First-principles data

GaLaTeSe (Pm, monoclinic)
functional: HSE
Ga-site bond length averaged over the 3 nearest neighbours: 2.713 angstrom